Sr₂Re₃O₁₂Cl (No. 2) by r²SCAN → net magnetization 0.00 μ_B/atom